Calculated properties

formula & symmetry & system & theory & E$_{strain}$ [meV per atom] & applied uniaxial stress (σ > 0 for tension) [GPa] \\
\hline
YSc4GaN6 & P4mm & +2% uniaxial strain along [001] & SevenNet-l3i5+D3(BJ) (machine-learned potential) & 2.191 & 2.821 \\